Calculated properties

rhombohedral Ba₉O₂₄Sc₂Si₆ [R3̄, no. 148] / r2SCAN meta-GGA / strongest infrared line 809 cm-1 / strongest infrared line's intensity 6897 km/mol / total infrared intensity 31676 km/mol / highest polar longitudinal frequency 1061 cm-1
perovskite O₃RbU / r²SCAN+U and HSE06 / strongest infrared line 400 cm-1 / strongest infrared line's intensity 5639 km/mol / total infrared intensity 7356 km/mol / highest polar longitudinal frequency 705 cm-1
SrCaMnS3 [Cmcm] / r²SCAN and HSE06 / strongest infrared line 231 cm-1 / strongest infrared line's intensity 515 km/mol / total infrared intensity 1929 km/mol / highest polar longitudinal frequency 349 cm-1
orthorhombic Sc₂Se₃ [Fddd, no. 70] / r2SCAN meta-GGA / strongest infrared line 187 cm-1 / strongest infrared line's intensity 813 km/mol / total infrared intensity 3069 km/mol / highest polar longitudinal frequency 306 cm-1